Cl replacing Si at the coincidence heterointerface of the tetragonal polymorph of MoSi₂, (110) face, and the N-terminated (0001) face of WC-prototype TaN, most open Si site substituted (one solute per 0.71 nm²), 4:9 commensurate cells, misorientation 0.1°, TaN strains 2.8% and 2.5%; r²SCAN (remark: not checked against measurements; an idealized interface, with no sites tried inside the TaN); impurity segregation energy with respect to a substitutional lattice site in bulk MoSi₂ (negative if bound) -2.92 eV
P substitutional for Si at the C11b MoSi₂ (211) twin boundary, 0.85 nm² per solute atom; RPBE (remark: not checked against measurements); solute binding energy at the most stable site relative to a substitutional site in bulk MoSi₂, negative if bound -0.36 eV
Sb substituting for Si at the coincidence interface of tetragonal MoSi₂(110) with bcc Ta(110), 1 solute per 1.06 nm², 3:7 surface unit cell match, twist angle 24.7°, Ta strain 1.4% and -3.1%; PBEsol (remark: not checked against measurements; an idealized interface, with no sites tried inside the Ta); solute binding energy at the most stable site relative to a substitutional site in bulk MoSi₂, negative if bound -0.45 eV
Ti-for-Mo substitution at the commensurate tetragonal MoSi₂(110)/β-Si₃N₄(0001) interface, 1 solute per 0.53 nm², 3:1 surface unit cell match, twist angle 29.9°, Si₃N₄ strain 3.1% and 2.8%; PBEsol (remark: not checked against measurements; an idealized interface, with no sites tried inside the Si3N4); solute binding energy at the most stable site relative to a substitutional site in bulk MoSi₂, negative if bound -0.25 eV
Cl substituting for Si at the coincidence interface of tetragonal MoSi₂(110) with TiN(001), solute at an Si site, 0.8 Å from the interface plane, 1.06 nm² of interface per solute atom, matching 6:12 surface unit cells, rotated 1.7°, TiN at 2.7% and -3.8% strain; r²SCAN (remark: not checked against measurements; an idealized interface, with no sites tried inside the TiN); impurity segregation energy with respect to a substitutional lattice site in bulk MoSi₂ (negative if bound) -2.36 eV